compound	symmetry	case	method	remark	result	expt.
ZrSSe	P2/m	isolated sheet, 2 layers	HISS	-	electron affinity 5.23 eV	-
Hf2SnSSe5	Cm	isolated sheet, 1 layer	SCAN+rVV10	-	ionization potential 6.20 eV	-
monoclinic arsenic tritelluride	-	Bi dopant on a Te site (site 1 of 3), 5.56% Bi	rVV10	-	unit cell dimension a 14.13 angstrom; unit-cell edge length b 4.171 angstrom; c lattice constant 10.33 angstrom; mean dopant-site bond length (CN = 3) 2.930 angstrom; relative change in volume per atom -0.919 %	-
pyrite-type palladium pernitride	-	Ta dopant on a Pd site, 1 in 16	r²SCAN	doubtful	substitution energy -0.54 eV	-
alpha-nickel molybdate	C2/m	Ir dopant on a Mo site (site 2 of 2), 1 in 4	DD-PBE0	-	calculated largest energy gap near the Fermi level 1.212 eV; calculated gap between the highest occupied and lowest unoccupied levels 1.212 eV; net μ_spin per cell 9 μB; largest on-site spin moment 1.666 μB	undoped NiMoO4 (C2/m): band gap = 2.2 eV
NiCo2Se4	C2/m	(010)-oriented surface, 3.5 Å film	optPBE-vdW	-	electronic density of states near the Fermi level (within about 0.2 eV) 0.861 states/eV per atom	-
Cs2AgAuCl6	I4/mmm	(100)-oriented surface, 7.2 Å film	HSE06	-	specific surface energy 0.09 J/m^2	-
SrNi2Ge	P63/mmc	neutral Ge-on-Ni antisite, 32-atom cell, from the pure elements	vdW-DF-cx	doubtful: it includes the strain energy of another functional's geometry	formation energy 0.10 eV	-